At the PBE+D3(BJ) level, Sn₄S₆SeTe (space group P3m1) shows a density of 5.247 g/cm^3, a mean nearest-neighbor separation of 2.685 Å, a lattice parameter along the a axis of 3.613 Å, a c of 24.46 Å and a mean distance d_avg of the 6 nearest atoms from the Sn site of 2.744 Å. According to r²SCAN+D4, B₂NP (space group P-6m2) has a softest optical mode frequency at q = 0 (negative if unstable) of -202.8 1/cm. According to LDA, zincblende aluminum monophosphide has a calculated band gap of 1.43 eV. When AlP (F-43m) is measured, the band gap is 2.5 eV (0 K). According to GGA-PBEsol, the Ta-Nb-Ir compound TaNbIr₂ (space group P4/mmm) ((001) in-plane biaxial strain of +1.6%) has a mean density of states in a window of roughly ±0.2 eV centred on E_F of 0.796 states/eV per atom, a ΔE vs. the undeformed cell of 11.03 meV per atom and an average in-plane stress (tensile positive) of 7.103 GPa. According to HSE06@PBE, Ga2AlAs3 (space group P3m1) has a calculated smallest direct gap of 1.386 eV. According to r²SCAN, a sheet of GeSb₂Te₄ (GST-124) (in the SnSb₂Te₄ lattice) has an ionisation energy of 5.06 eV. At the GGA-PBE level, Pb₃HgS₂Se₂ (space group Cm) shows a ΔH_f of -0.37 eV/atom. According to GGA-PBE, GaSb₂P₃ (space group I-4m2) has a cell volume per atom of 25.9 Å³ per atom. According to GGA-PBE, ScGaZnO₄ (scandium gallium zinc oxide) (space group R3m) has a ΔH_f of -2.33 eV/atom. At the SCAN level, Mg₂PCl (space group R3m) ((0001) in-plane biaxial strain of -2.4%) shows a calculated smallest direct gap of 0.523 eV. According to PBE+D3(BJ), γ-copper monobromide (space group F-43m) (sphalerite-type input structure) has an energy difference ΔE with respect to the P63/mmc phase of -31.57 meV per atom. At the SCAN level, KPd₂O₃ (potassium palladium oxide) (space group R-3m) shows a calculated band gap of 0.54 eV. According to PET-OMat-S+D3(BJ) (machine-learned potential), Al₃NO₃ (space group R-3m) (-1% strain applied along the [0001] axis) has a ΔE vs. the undeformed cell of 1.243 meV per atom and a longitudinal stress in uniaxial tension (+) or compression (−) of -4.361 GPa. According to TPSS, TaNbP₂ (tantalum niobium phosphide) (space group C2) (chemically ordered, C2) (remark: doubtful: it includes the strain energy of another functional's geometry) has an energy relative to the Pc ordering with 38% unlike pairs of -0.086 meV per atom. At the SevenNet-0+D3(BJ) (machine-learned potential) level, Li₃SrGaTe₄ (lithium strontium gallium telluride) (space group P-43m) (remark: without LO-TO splitting) shows a highest optical phonon frequency at Γ of 362 1/cm. At the LDA level, Ga₆PAs₃Sb₂ (space group Pmm2) (in the In₆PAs₃Sb₂ lattice) shows a mean nearest-neighbor separation of 2.647 Å and a mean distance d_avg of the 4 nearest atoms from the Ga site of 2.664 Å. According to r²SCAN, WC-type niobium(III) nitride has a ΔH_f of -1.33 eV/atom. In experiments on NbN (phase not stated), the formation enthalpy is -56.2 kcal/mol, or -1.22 eV/atom (298 K). According to GFN1-xTB (tight binding), Ge₂C₃ (space group R-3m) has a mean density of states in a window of roughly ±0.2 eV centred on E_F of 0.199 states/eV per atom. According to PET-OMat-S+D3(BJ) (machine-learned potential), GeSnO₂ (space group P4mm) (under an applied pressure of 2 GPa) has a cell volume per atom of 14.7 Å³ per atom. According to PBE+D3, As₄P₃Cl₃ (space group Pc) ((001) in-plane biaxial strain of +2.25%) has an average electron effective mass of 0.52 m₀. According to GGA-PBE, Nb5C2N3 (space group R-3m) has a lattice parameter along the a axis of 3.138 Å, a c of 38.82 Å, a density of 7.982 g/cm^3, a mean nearest-neighbor separation of 2.206 Å, a shortest bond length from C to its first coordination sphere of 2.186 Å and a maximum distance from C to its first-shell neighbors of 2.190 Å. According to GGA-PBEsol, Al₃Ta₃N₈ (aluminum tantalum nitride) (space group Pm) ((001) in-plane biaxial strain of -1.5%) has an average electron effective mass of 0.92 m₀. At the r²SCAN level, Al2PAs (space group P-4m2) shows a cell volume per atom of 21.6 Å³ per atom. According to MACE-MPA-0 (machine-learned potential), CaCdFe5Zn5 (space group P3m1) has a Voigt–Reuss–Hill shear modulus of 37.96 GPa, a Hill-averaged Young's modulus of 97.65 GPa, a single-crystal elastic constant C11 of 121.1 GPa, a single-crystal elastic constant C12 of 50.85 GPa, a single-crystal elastic constant C13 of 49.07 GPa and a single-crystal elastic constant C33 of 147.3 GPa. At the GGA-PBE level, In₂Ga₃AsN₄ (space group P1) (remark: doubtful: the gap is so narrow that the bands may be inverted) shows a m_h* (harmonic average over directions) of 0.088 m₀. According to GGA-PBE, MgCd₃Se₄ (magnesium cadmium selenide) (space group Amm2) has an average electron effective mass of 0.09 m₀. At the PET-OMat-S (machine-learned potential) level, SnSi₂Ge₃ (space group C222) shows a ΔH_f of 0.07 eV/atom. According to r²SCAN, Si₄GeC₃ (space group P-43m) (remark: doubtful) has a mean density of states in a window of roughly ±0.2 eV centred on E_F of 0.100 states/eV per atom. According to GGA-PBEsol, Cd6ZnSTe6 (space group Cm) (-0.5% biaxial strain in the (100) plane) has an average electron effective mass of 0.06 m₀. According to PET-MAD-S 1.6 (machine-learned potential), beta-nickel monoaluminide ((111) in-plane biaxial strain of +1.5%) has a ΔE vs. the undeformed cell of 5.523 meV per atom and an average in-plane stress (tensile positive) of 4.913 GPa. At the GGA-PBEsol level, K₂TaBiO₆ (potassium tantalum bismuth oxide) (space group P4/mmm) shows a Θ_D (elastic) of 521.6 K. At the PBEsol+D3 level, S (space group P3121) shows an average electron effective mass of 1.12 m₀.